Simulation summary

1. Rh [Fm-3m], in biaxial tension in (110), equal strains in the plane, free along its normal: DFT-r2SCAN (remark: not checked against measurements; run without spin, though a magnetic state lies lower at the highest stress; in r2SCAN an instability sets in before the peak) biaxial σ_ideal (true stress, first peak) 37.2 GPa, nominal equibiaxial strain at the stress maximum 14 %, theoretical strength as a fraction of the biaxial elastic modulus 0.064
2. Al-substituting Ti at the [001] symmetric tilt Σ5 (310) grain boundary in CsCl-type NiAl, solute concentration at the boundary of 1 atom/0.78 nm²: DFT-r2SCAN (remark: not checked against measurements; the host has moments that may be an artifact) ΔW_sep per solute atom (Rice-Wang), solute at the most stable site of either fracture surface, negative for embrittlement 0.10 eV, change in work of separation per unit area (solute at its most stable site on either fracture surface) 0.02 J m-2, FS segregation energy of the solute from a substitutional site in bulk NiAl, minimum-energy site on either fracture surface (negative = bound) -0.19 eV
3. MoSi2 [I4/mmm], free-standing 1.81 nm thick (110) film, 8 atomic layers, with 5.6 F atoms/nm² adsorbed in an ordered layer on the top face: DFT-r2SCAN (remark: not checked against measurements) surface binding energy per adsorbed F atom with respect to ½ F2 (negative if favourable, not ZPE-corrected) -3.76 eV
4. O vacancy near the interface in HfO2/SiO2/Si(110), 1.6 Å into the amorphous SiO2 from interface 2, the first interface of SiO2 with HfO2, at a site bonded to 2 Si: DFT-HSE06 (remark: one site in one model; one charge is only metastable; not converged with the cell's size; this method missed its lab check) Fermi energy relative to the Si VBM at which charge states +2 and 0 are equally stable -0.93 eV, E_C − E_t (+2/0, Si) 2.05 eV, defect level (+2/0) above E_V of a-SiO2 2.73 eV, (+2/0) charge transition level below the CBM of amorphous SiO2 4.74 eV, defect level (+2/0) above E_V of a-HfO2 1.93 eV, (+2/0) charge transition level below the CBM of amorphous HfO2 3.63 eV
5. a-InGaZnO4 at a low density of 5.53 g/cm³, O atom (bonded to 2 Ga and 1 Zn; 2.72 Å from the defect) at an O vacancy (charge +2; the missing O was bonded to 1 In, 2 Ga and 1 Zn; nearest metals Ga at 2.1 Å, Ga at 2.2 Å, In at 2.5 Å, Zn at 2.8 Å and Ga at 3.7 Å): DFT-r2SCAN (remark: such values missed their lab check; a learned potential made the glass) ¹⁷O quadrupolar coupling constant C_Q 5.08 MHz, electric field gradient asymmetry parameter 0.12
6. face-centred cubic Ir(111) contact with a 2-atomic-layer hexagonal close-packed Ru(0001) interlayer, ordered from bottom to top, strained by ≤ 0.4%, parallel close-packed rows, top and bottom leads aligned: DFT-PBEsol (remark: the same calculation in r2SCAN missed its lab check; an idealized interface) Ru/upper Ir interface work of adhesion 5.88 J m-2
7. 5-fold site on the ScF3(100) surface, ligand transfer F* + Hacac → acac* + HF, which hands acac to a top Sc atom (originally bonded to 5 F), periodic surface cell, 1.62 nm² in area: HSE06-D3(BJ)//r²SCAN+rVV10 (remark: not checked against measurements) E_ads before reaction (negative = bound) -1.81 eV, net reaction energy including product desorption, relative to the separated reactants -0.92 eV, energy of the adsorbed products relative to the separated reactants, before desorption -1.75 eV, ΔE_des of the gaseous product 0.83 eV
8. hydrogen-terminated diamond (111) surface with one H on each surface C, band of the antisymmetric Hf-Cl stretch of Cl bonded to Hf (2 modes per cell) at the reacting site after the step C-H* + HfCl4 → C-HfCl3* + HCl, computational cell 0.9 nm² in area: rev-vdW-DF2 (remark: not checked against measurements; the product may have lower forms) absolute IR intensity A per cell (E-field perpendicular to the surface) 0.3 km/mol
9. OH(ads) on clean Ta(110), intact molecule, surface coverage 0.81 nm^-2: RPA@PBEsol//r²SCAN+rVV10 (remark: not checked against measurements; at best metastable, as a reacted form is lower in r2SCAN+rVV10) E_ad (negative values indicate attraction to the surface) -4.79 eV
10. pair of neutral P and Os atoms in vacuum, sign convention: + for a positive Os end, state: lowest found: scalar-relativistic r²SCAN μ(R = 2 Å) 0.69 D
11. monoclinic HfO2 [P21/c], Ni on Hf's site, charge +1, spin 1/2, about C1 symmetry, nucleus: O with 1 Ni at 1.85 Å and 2 Hf at 2.10 to 2.14 Å, 2.55 Å from the atom with the most spin: r²SCAN on HSE06 geometries (remark: a lower, rearranged state exists; the ground state is unsure; in a test radical the isotropic part was over 25% off the all-electron value) isotropic ¹⁷O hyperfine constant A_iso -10.9 MHz, ¹⁷O dipolar hyperfine coupling T (A∥ = a_iso + 2T) -9.33 MHz
12. anatase-phase TiO2 with 1 Ti replaced by Al and 1 O replaced by F in a cell of 8 formula units, lowest in energy of the configurations sampled, Cm structure relaxed to zero stress, undistorted anatase axes a ≤ b: r²SCAN+rVV10 (remark: not checked against measurements) unit-cell edge length a 3.757 Å, b 3.765 Å, cell parameter along the c axis 9.490 Å, V per formula unit 33.55 Å³, maximum lattice angle deviation from 90° 0.1 deg
13. NH2/NH-terminated amorphous Si3N4 (4.3 NH2/nm², 4.3 NH/nm²), reaction Mo(CO)6 → MoC6O6(NH2)* (in which the surface's Si-N bond parts, with what it took from the surface in brackets) at a full inhibitor layer of butylamine (bound by BuNH2 → C4H11N*; 1.7 per nm²), 1.16 nm² of surface per supercell: r²SCAN+rVV10 (remark: one patch of a glass that a learned potential made; the slab has a lower form) Bader charge on the reacting Si atom in the transition state 3.15 e, Bader charge on the reacting N atom in the transition state -1.47 e, Bader charge on the reacting C atom in the transition state 0.99 e, Bader charge on the reacting O atom in the transition state -1.38 e
14. amorphous oxide of In and Zn in the atomic ratio 1:3, O atom (bonded to 1 In and 3 Zn; 3.06 Å from the defect) at an O vacancy holding one H (charge +1; as H on metal; the missing O was bonded to 2 In and 2 Zn; nearest metals Zn at 1.8 Å, Zn at 2.3 Å, In at 2.5 Å, In at 2.6 Å and Zn at 2.8 Å): DFT-r2SCAN (remark: not checked against measurements; a learned potential made the glass; without the cell's charged background, about 0.2 eV higher per unit of positive charge; with the core hole its sign may differ) O 1s binding energy shift without final-state effects, relative to the O average in the defect-free film -0.08 eV, initial-state ΔBE(O 1s) vs. the same atom without the defect 0.00 eV
15. Si(100)-(2×1):H with one H on each dimer atom, etch step F2(g) → F (on a further Si) + F (on a further Si), with the surface's Si-Si parted (the first reaction of F2 near the Si-Si dimer bond of (*O)2(*SiH)SiH; O inserted in two of its back bonds), periodic surface cell, 1.18 nm² in area: r²SCAN+rVV10 ZPE correction to the reaction energy (separated reactants → product) 0.06 eV
16. a-SiO2 with OH:Si = 1:6 (Si36O75H6 cell), one CH4 molecule, energetically preferred site in one glass model, centered 3.13 Å from the nearest atom of the unperturbed network, closest approach H–O at 2.43 Å, guest at rest: r²SCAN+rVV10 (remark: the glass is a bond-switching model) highest harmonic vibrational wavenumber of the guest in the rigid glass 3150 cm⁻¹, harmonic vibrational frequency of the guest's 2nd highest mode with the glass atoms frozen 3150 cm⁻¹, 3rd highest guest harmonic frequency in the frozen-host approximation 3140 cm⁻¹, 4th highest guest harmonic frequency in the frozen-host approximation 3020 cm⁻¹, 5th highest guest harmonic frequency in the frozen-host approximation 1550 cm⁻¹, 6th highest guest harmonic frequency in the frozen-host approximation 1550 cm⁻¹
17. the Si adatom on Si-terminated ThSi2-type LaSi2(001), ideal cut, lowest-energy termination: DFT-PBEsol (remark: the same calculation in r2SCAN missed its lab check on pure metals' adatoms; this ideal face wouldn't be stable in equilibrium) migration barrier E_m along the faster of two orthogonal in-plane axes 0.83 eV, E_m (slower of two perpendicular surface axes) 0.83 eV
18. slab model of the orthorhombic Pca21 Hf0.5Zr0.5O2 (100) surface (free-standing, 6 cation layers), polar axis c, Hf and Zr in alternate planes, 1×2 cell, bare, doped with 2 Gd for Hf and 1 O vacancy per 51 Å² cell, dopants in the outermost cation layer at the face with the lower vacuum level before doping: r²SCAN+rVV10 (remark: not checked against measurements; the doped film is only metastable) average effective coordination number (ECN) of gadolinium atoms 4.65, mean distance from Gd to its bonded neighbours 2.232 Å, mean Gd Bader charge 2.08 e, shortest Gd–Gd distance 3.80 Å, minimum Gd–oxygen vacancy separation 2.39 Å, mean change of the bond vectors well away from the dopants 0.02 Å
19. amorphous In-Ga-Zn oxide (In:Ga:Zn = 1:2:1), Zn atom (bonded to 4 O; 3.41 Å from the defect) at an O vacancy holding one H (charge +1; as H on metal; the missing O was bonded to 1 In, 2 Ga and 1 Zn; nearest metals Zn at 1.9 Å, In at 2.0 Å, Ga at 2.4 Å, Ga at 2.9 Å and Ga at 3.2 Å): DFT-r2SCAN (remark: not checked against measurements; a learned potential made the glass; includes a lasting rearrangement of the glass; without the cell's charged background, about 0.2 eV higher per unit of positive charge; with the core hole its sign may differ) Zn 1s binding energy shift without final-state effects, relative to the Zn average in the defect-free film -0.48 eV, initial-state ΔBE(Zn 1s) vs. the same atom without the defect -0.04 eV
20. Si-doped zinc-blende GaN (12.5% of cation sites) with 4.17% compensating cation vacancies, fully relaxed, single Ga40Si6N48 SQS: DFT-PBEsol (remark: not checked against measurements) unit-cell edge length a 4.453 Å
21. MgO [Fm-3m], in shear on (111) along [-1-12], other stresses relaxed: DFT-PBEsol (remark: the same calculation in r2SCAN missed its lab check; in r2SCAN an instability sets in before the peak) τ_ideal (true shear stress, first peak) 16.0 GPa
22. pair of neutral Be and K atoms in vacuum, lowest state found, E(AB) − E(A) − E(B): scalar-relativistic MP2 (remark: not checked against measurements) pair interaction energy at an interatomic distance of 0.7 Å 103.2 eV, pair interaction energy at an interatomic distance of 0.8 Å 69.47 eV, pair interaction energy at an interatomic distance of 0.9 Å 46.34 eV, pair interaction energy at an interatomic distance of 1 Å 31.07 eV, pair interaction energy at an interatomic distance of 1.1 Å 21.25 eV, pair interaction energy at an interatomic distance of 1.2 Å 15.02 eV
23. reaction Ru(cymene)(tmm)* → Ru(cyclo[C(CH(CH3)2)CHCHC(CH2)CHCH])(tmm)* + H* on Ru(0001), cymene: p-cymene, tmm: trimethylenemethane: RPBE//rev-vdW-DF2 (remark: the reactant is unbound in this method, so this means little) activation energy from the adsorbed reactant 0.38 eV
24. w-Al0.83Sc0.17N:Gd with Gd at 8.33% of cation sites, fully relaxed, single Al36Sc8Gd4N48 SQS: r²SCAN+rVV10 (remark: not checked against measurements) unit-cell edge length a 3.247 Å, unit-cell edge c 5.049 Å
25. CH3NCH2(ads) on Al3Ti(110) with Al termination: r²SCAN+rVV10//rev-vdW-DF2 (remark: the same calculation in rev-vdW-DF2 missed its lab check) adsorption energy, with more negative values meaning stronger binding -1.42 eV, formation energy relative to CH4(g), NH3(g) and H2(g) 2.07 eV
26. amorphous oxide with a metal composition of In:Ga:Zn = 2:2:1, O atom (bonded to 2 In and 1 Ga at 1.85 to 2.19 Å), sample 1, generated by quenching, no defect introduced: DFT-r2SCAN (remark: such values missed their lab check; a learned potential made the glass) ¹⁷O quadrupolar coupling constant C_Q 3.47 MHz, electric field gradient asymmetry parameter 0.74
27. gaseous Si(CH2SiMe3)(NMe2)3: PBE0-D3(BJ) central-atom-to-ligand Si-C distance 1.867 Å, central-atom-to-ligand Si-N distance 1.729 Å, IAO partial charge of the central Si atom 1.41 e, atoms-in-molecules (AIM) charge of the central Si atom 3.08 e
28. otherwise H-terminated Si(001)-(2×1), reaction Si2H6(g) → SiH3* + SiH3* (dissociative adsorption; SiH3 goes to the As atom and SiH3 to the Si atom) at the two atoms of one dimer (bare Si and bare As), slab model with a 2.36 nm² lateral cell: HSE06-D3(BJ)//r²SCAN+rVV10 (remark: not checked against measurements) E_ads before reaction (negative = bound) -0.55 eV
29. the gas-phase reaction HF + Si(NH2)3 → H + SiF(NH2)3, second reactant: a molecular model of a K centre, which is a threefold Si with an unpaired electron; surface modeled: silicon nitride: PBE0-D3(BJ)//ωB97X-D3(BJ) (remark: not checked against measurements) ΔH_rxn at 298 K -111.9 kJ mol⁻¹
30. [Co(OH)3(H2O)]⁻ = [Co(OH)4]²⁻ + H⁺ (aqueous): LC-ωPBE-D3(BJ)/SMD//B3LYP-D4 with no outer waters and a literature proton hydration energy (remark: the same calculation in ωB97M-V/SMD missed its lab check; the method's mean absolute error on like measurements is 4.1 log units) −log K_a at 25 °C 18.6
31. coincidence interface of C54 TiSi2(001) with two sheets of graphene, matched at 1:4 surface cells, rotated by 0.1°, graphene strained by -2.8% and -3.4%, with a the shortest axis and c the longest: r²SCAN+rVV10 (remark: an idealized interface; the partner is strained, as a thick film wouldn't be; a lower structure may exist) shortest Si-C distance across the interface 3.19 Å, shortest Ti-C distance across the interface 2.44 Å
32. intermediate in the aqueous cleavage of the Si-Br bond of Si(SiH3)3-Br (a cluster model of silicon after a halogen's etch) by acid hydrolysis with H3O⁺, 3 further explicit waters, etchant at 1 mol/L, associative path; at this point: adduct: B3LYP-D4/C-PCM Si(central)–Br(leaving) bond length 2.715 Å, Si–O distance to the incoming group 1.952 Å, angle between the newly formed bond and the leaving-group bond 178 deg